Calculated properties

We ran r²SCAN on α-sodium cobalt oxide and found that its shear modulus is 105 GPa and its Young's modulus is 258 GPa.